WC run on AuLi3 in Pm-3m finished: density of states within about 0.2 eV of the Fermi energy = 0.328 states/eV per atom
PBE run on MoSnS4, sheet finished: density of states within about 0.2 eV of the Fermi energy = 0.383 states/eV per atom
PBE run on orthorhombic Si2CGe in Pmn21, -0.75% isotropic strain within the (001) plane finished: density of states within about 0.2 eV of the Fermi energy = 0.136 states/eV per atom
PBEsol run on orthorhombic SnSi3C2Ge2 in Cmm2 finished: density of states within about 0.2 eV of the Fermi energy = 0.215 states/eV per atom
TPSS run on hcp Sn, hexagonal close-packed starting structure finished: density of states within about 0.2 eV of the Fermi energy = 0.527 states/eV per atom, Fermi velocity averaged over the Fermi surface = 12.20 10⁵ m/s, total-energy difference E − E_P63/mmc = -70.68 meV/atom
PBEsol run on hexagonal TiRuP in P-62m, at 2 GPa finished: density of states within about 0.2 eV of the Fermi energy = 0.739 states/eV per atom
LDA run on orthorhombic CrCS in Pmn21 finished: density of states within about 0.2 eV of the Fermi energy = 0.640 states/eV per atom
PBE run on hexagonal close-packed Ir finished: density of states within about 0.2 eV of the Fermi energy = 1.243 states/eV per atom, G_VRH = 145.0 GPa, isotropic Young's modulus in the Voigt–Reuss–Hill (VRH) scheme = 381.8 GPa, E − E_fcc = 68.82 meV/atom [measured: Ir (Fm-3m): shear modulus 214 GPa; Ir (fcc, Fm-3m): Young's modulus 530 GPa (298 K, annealed)]
PBE run on orthorhombic TiMoN2 in Pmm2 (remark: doubtful) finished: density of states within about 0.2 eV of the Fermi energy = 0.082 states/eV per atom
PBE run on cubic Mg4N in Pm-3m finished: density of states within about 0.2 eV of the Fermi energy = 0.368 states/eV per atom
PBE run on trigonal HfTi2MoN4 in P3m1, at 4.5 GPa finished: density of states within about 0.2 eV of the Fermi energy = 0.576 states/eV per atom
r²SCAN+rVV10 run on tetragonal CuSn3O4 in P4mm finished: density of states within about 0.2 eV of the Fermi energy = 0.204 states/eV per atom